Computed values

| compound | symmetry | system | functional | remark | result |
|---|---|---|---|---|---|
| Ni substituting for Al at the (112)[1-10] symmetric tilt grain boundary in θ-CuAl2 | - | substituting for Al 1.4 Å from the boundary plane, one solute atom per 0.83 nm² | DFT (r2SCAN) | not checked against measurements | segregation energy relative to a substitutional site in bulk CuAl2 (negative = favorable segregation) -0.77 eV |
| hydroxylated wurtzite ZnO(10-10), with 3.0 terminal OH, 3.0 bridging OH and 3.0 H2O per nm² | - | B atom (in BCl2; bonded to 2 Cl, and to 2 O of the surface) of the adsorbed product of the step O-H* + BCl3 → O-BCl2* + HCl, coverage 0.75 per nm² | HSE06 ΔSCF on r2SCAN+rVV10 geometries | its lab check passed, but had no case like this; the product may have lower forms | BE(B 1s) relative to E_vac of the surface prior to adsorption (single-line experimental calibration) 197.62 eV |
| SiH4* dissociation into SiH3* and H* on the Si-terminated (112) surface of tetragonal MoSi2 with 6.5 preadsorbed Br atoms per nm² | - | slab cell with a surface area of 1.24 nm² | harmonic transition-state theory on r2SCAN+rVV10//rev-vdW-DF2 | the same calculation in rev-vdW-DF2 missed its lab check on clean surfaces' barriers; the layer has a lower arrangement that the search missed; the surface itself rearranges; the layer rearranges into a higher form than its reference, and a lower one may exist | log10 of the probability of reaction per impinging gas molecule at 300 °C, provided the layer does not block it -5.6 |
| added La atom in a-Ru37Ta37N26 | - | inserted into the largest voids, then relaxed, average over sites | RPBE on r2SCAN geometries | the same calculation in r2SCAN missed its lab check; a learned potential made the glass; other atoms move most in some hops; single hops understate the barrier to diffusion | lowest barrier for a single hop 2.61 eV; saddle-point energy of the lowest-barrier hop relative to bulk La 3.09 eV |
| interstitial oxygen near the interface between amorphous HfO2 and the underlying amorphous InGa3Zn2O8 | - | 0.1 Å into the amorphous HfO2 from interface 2, bonded to 1 In + 2 O at charge +2, bonded to 2 Ga + 1 In + 1 Zn at charge -2, Fermi level at the VBM of amorphous InGa3Zn2O8, against O2 molecules | DFT (r2SCAN) | one site in one model; the defect moves or rebonds away from this site; not checked against measurements | formation energy of the 0 charge state 0.44 eV; formation energy of the -1 charge state 2.25 eV; formation energy of the -2 charge state 3.11 eV |
| dissociation of adsorbed HCOOH into COOH* and H* on Ru(0001) bearing 1.3 hexafluoroacetylacetonate per nm² | - | 1.59 nm² cell, hfac: hexafluoroacetylacetonate | rev-vdW-DF2 | not checked against measurements; an adsorbed state may be short-lived | reaction energy with each species adsorbed separately -0.51 eV |
| Al3GaP4 | P-43m, cubic | K_Ga center, ordered alloy | DD-RSH-CAM | - | no-phonon line energy for electron trapping by the defect in charge state 0 1.38 eV; reorganization energy for electron capture by the q = 0 defect 0.22 eV; average vibrational quantum for electron capture by a centre of charge 0 28 meV; classical NMP barrier (e⁻ capture, initial charge state 0) 1.54 eV; luminescence peak if a centre of charge 0 captures an electron radiatively 1.16 eV; emission linewidth at room temperature for electron capture by the 0 charge state 0.26 eV |
| a-In–Ga–Zn–O with cation ratio In:Ga:Zn = 2:3:1 | - | O atom (bonded to 1 In and 2 Ga; 3.24 Å from the defect) at interstitial H (charge +1; as a hydroxyl; nearest metals Ga at 2.5 Å, Zn at 2.6 Å, Zn at 2.8 Å, In at 2.9 Å and In at 2.9 Å) | DFT (r2SCAN) | not checked against measurements; a learned potential made the glass; without the cell's charged background, about 0.2 eV higher per unit of positive charge; with the core hole its sign may differ | initial-state O 1s core-level binding energy shift relative to the O average in the defect-free film 0.11 eV; change in the atom's initial-state O 1s binding energy on introducing the defect 0.02 eV |
| adsorbed CHOH on Al-terminated NiAl(100) | - | - | rev-vdW-DF2 | this method missed its lab check | formation energy E_f with respect to gaseous CH4, H2O and H2 0.82 eV |
| beta-trisilicon tetranitride | - | Si-site vanadium, charge -1, spin 1, about Cs symmetry, nucleus: N with 2 Si at 1.68 Å and 1 V at 1.88 Å, 1.88 Å from the atom with the most spin | hybrid DFT (HSE06) | - | ¹⁴N Fermi contact hyperfine constant -4.19 MHz; ¹⁴N dipolar HFCC A_dip (A∥ = A_iso + 2A_dip) 0.25 MHz; ¹⁴N quadrupole coupling constant e²qQ/h 1.29 MHz; electric field gradient asymmetry parameter 0.49; integrated spin magnetization in the atom's Voronoi volume 0.008 electrons; net s-electron spin within the atom's projector augmented-wave sphere -0.003 electrons |
| a-HfO2 (6.7 OH/nm²) | - | band of the O-H stretch of OH bonded to two Hf (one mode per cell) at the reacting site before the step O-H* + HfCl4 → O-HfCl3* + HCl, 1.2 nm² per periodic cell | rev-vdW-DF2 | one small patch, and a learned potential made the glass | mean length of the bonds involved in the stretch 0.971 angstrom |
| amorphous In-Ga oxide (In:Ga = 1:5) | - | Ga atom (with a share of the trapped electrons; neighbours O at 1.89, 2.05 and 2.08 Å; H at 2.08 Å; nearest metal Ga at 2.77 Å; 1.44 Å from the defect) at an O vacancy holding one H (charge -1; as H on metal; the missing O was bonded to 4 Ga; nearest metals Ga at 1.4 Å, Ga at 1.8 Å, Ga at 2.3 Å, Ga at 2.5 Å and Ga at 3.3 Å) | HSE06 on r2SCAN geometries | such values missed their lab check; a learned potential made the glass; it may ionize in a larger cell; metals trap two of the electrons, and in HSE06 such forms are almost never as stable as charge +1 | gallium-71 quadrupolar coupling C_Q -29.5 MHz; quadrupolar asymmetry parameter ηQ 0.76 |
| threefold-coordinated Si with two Si and one O neighbours and a dangling bond, near the SiO2/Si(001) interface (model 3) | - | 0.7 Å into the Si from interface 2, total charge 0, reaction: Si-H + H′2 → Si-H′ + HH′ | RPBE + transition-state theory with a kT/h prefactor | one path at one site in one model; the products have a lower arrangement; the same calculation in HSE06 missed its lab check | log10 of the ZPE-corrected reverse rate constant in s⁻¹ at 125 °C -3.4; log10 of the ZPE-corrected reverse rate constant in s⁻¹ at 400 °C 3.5 |
| bare anatase-phase TiO2 (101) substrate | - | surface Ti atom (bonded to 5 O, and to C of the adsorbate; 0.7 Å below the adsorbate-free surface's top heavy atom) beside intact adsorbed AlMe3, adsorbed at a surface density of 0.86 × 10¹⁴ per cm² | PBEsol ΔSCF on r2SCAN+rVV10 geometries | its lab check passed, but had no case like this; its calibration, in a metal, may not carry over; less sure, as electrons probably drifted into a level that the hole pulls down; less sure for a transition metal in a compound | BE(Ti 2p3/2) relative to E_vac of the surface prior to adsorption (single-line experimental calibration) 462.88 eV |
| aqueous silicon oxynitride etch step in which water breaks the Si-O bond of the model cluster Si(NH2)3-OSiH3 with the help of NH3 | - | 3 extra explicit H2O, [etchant] = 1 M, associative pathway | LC-ωPBE-D3(BJ)/SMD//B3LYP-D4 | this method missed its lab check | ΔG of the reactant complex vs. separated reactants (25 °C) 16.9 kJ/mol; Gibbs energy of activation for TS1 measured from the separated reactants (Si-O formation and H transfer, 25 °C) 42.6 kJ/mol; free energy of intermediate 1 (adduct) at 25 °C with respect to the separated reactants 43.5 kJ/mol; relative free energy at 25 °C of the adduct formed as the second intermediate, with the sum of the isolated reactants set to zero -10.4 kJ/mol; Gibbs free energy of TS3 (Si-O bond cleavage) relative to the separated reactants at 25 °C 59.7 kJ/mol; ΔG of the product complex vs. separated reactants (25 °C) -18.6 kJ/mol |
| a-In–Ga–Zn–O with cation ratio In:Ga:Zn = 1:2:1 | - | Ga atom (neighbours O at 1.86, 1.87 and 1.90 Å; H at 1.57 Å; nearest metal Zn at 2.99 Å; 1.57 Å from the defect) at an O vacancy holding two H (charge +2; as one H on metal and a hydroxyl; the missing O was bonded to 2 Ga and 1 Zn; nearest metals Ga at 1.6 Å, Zn at 2.7 Å, Ga at 2.8 Å, Ga at 2.8 Å and Ga at 3.1 Å) | LAK ΔSCF on r2SCAN geometries | not checked against measurements; a learned potential made the glass; without the cell's charged background, about 0.2 eV higher per unit of positive charge | Ga 2p BE shift vs. mean Ga BE of the defect-free film 0.15 eV |